DFT results

spinel Yb2CdS4; HSE06+D3 (remark: in its own antiferromagnetic order); magnetic moment 0.00 μB/atom
gamma-titanium monoaluminide (P4/mmm); r2SCAN0 (remark: in its own antiferromagnetic order); magnetic moment 0.00 μB/atom
cubic Laves phase NbCr2; DFT-PBE; magnetic moment 0.00 μB/atom
Ba2 O6 Ta1 Yb1 (Fm-3m); HSEsol; magnetic moment 0.10 μB/atom
tetragonal caesium superoxide; DFT (r2SCAN); magnetic moment 0.01 μB/atom
pseudo-hollandite TlCr5Se8; hybrid DFT (HSE06); magnetic moment 1.07 μB/atom
tungsten violet oxide (W18O49) (P2/m); MS2; magnetic moment 0.00 μB/atom
Li2EuGeS4 (I-42m); vdW-DF-cx; magnetic moment 0.87 μB/atom
Cr1 O6 Sc3 (R-3); vdW-DF-cx; magnetic moment 0.30 μB/atom
B4 Cr3 (Immm); DFT (LDA); magnetic moment 0.00 μB/atom
NiWO4 (P2/c); HSEsol (remark: in its own antiferromagnetic order); magnetic moment 0.00 μB/atom
Au2 Hf1 (I4/mmm); RPBE; magnetic moment 0.00 μB/atom
hexagonal dipalladium silicide; DFT-PBEsol; magnetic moment 0.00 μB/atom
rock salt gadolinium monoarsenide; r2SCAN+D3 (remark: in its own antiferromagnetic order); magnetic moment 0.00 μB/atom
Ca2Fe2O5 (Pnma); r2SCAN+D4 (remark: in its own antiferromagnetic order); magnetic moment 0.00 μB/atom
Al5 Co2 (P6_3/mmc); PBE0; magnetic moment 0.00 μB/atom
Ca3 Cr2 O12 Si3 (Ia-3d); rVV10 (remark: in its own antiferromagnetic order); magnetic moment 0.00 μB/atom
monazite-type europium(III) phosphate; r2SCAN+rVV10; magnetic moment 1.00 μB/atom
cubic CoSe2 (Pa-3); HSEsol; magnetic moment 0.33 μB/atom
ytterbium monoarsenide (YbAs) (Fm-3m); PBE+D3; magnetic moment 0.00 μB/atom
DyFeO3 (Pnma); HSEsol (remark: in its own antiferromagnetic order; 4f moments left out); magnetic moment 0.00 μB/atom
tetragonal cerium dicarbide; revTPSS; magnetic moment 0.00 μB/atom
B1 Fe1 O4 Pb1 (Pnma); HSEsol (remark: in its own antiferromagnetic order); magnetic moment 0.00 μB/atom
Ge3 Ti5 (P6_3/mcm); DFT-PBEsol; magnetic moment 0.00 μB/atom
Rb2CuCl4 (Cmce); optB88-vdW; magnetic moment 0.14 μB/atom
Ge3 Zr5 (P6_3/mcm); SCAN; magnetic moment 0.00 μB/atom
D022 TaPd3 (I4/mmm); HSE06+D3; magnetic moment 0.00 μB/atom
corundum-type Ti2O3 (R-3c); BEEF-vdW; magnetic moment 0.00 μB/atom
Eu9MgB20O41S2 (P63/m); DFT (r2SCAN); magnetic moment 0.78 μB/atom
NaVSi2O6 (C2/c); HSEsol (remark: in its own antiferromagnetic order); magnetic moment 0.00 μB/atom
K1 S4 Si1 Yb1 (P2_1); r2SCAN+D3 (remark: in its own antiferromagnetic order); magnetic moment 0.00 μB/atom
Ir3Ge7-type trimolybdenum heptaantimonide; vdW-DF3-opt2; magnetic moment 0.00 μB/atom